Calculations on MgAu5Zn (P4/mmm) with DFT (r2SCAN) yield a reflectance (λ = 450 nm) of 54 %, a reflectance (λ = 550 nm) of 81 %, a reflectance (λ = 633 nm) of 84 % and a reflectance (λ = 650 nm) of 85 %.
With DFT (r2SCAN), we obtain for SrBeAs2 (Fmm2) a reflectance (λ = 450 nm) of 30 %, a reflectance (λ = 550 nm) of 36 %, a reflectance (λ = 633 nm) of 36 % and a reflectance (λ = 650 nm) of 36 %.
With DFT (r2SCAN), we obtain for orthorhombic PdZn₅ (No. 65) a reflectance (λ = 450 nm) of 66 %, a reflectance (λ = 550 nm) of 70 %, a reflectance (λ = 633 nm) of 72 % and a reflectance (λ = 650 nm) of 72 %.
With DFT (r2SCAN), we obtain for orthorhombic Ba₃AgAl₄ (No. 59) a reflectance (λ = 450 nm) of 49 %, a reflectance (λ = 550 nm) of 49 %, a reflectance (λ = 633 nm) of 51 % and a reflectance (λ = 650 nm) of 52 %.